Computed values

* Sn2BaGe (I-42m): r²SCAN+SOC (remark: doubtful: it includes the strain energy of another functional's geometry) energy of mixing from BaGe3 and BaSn3 in the I4/mmm structure 21.23 meV/atom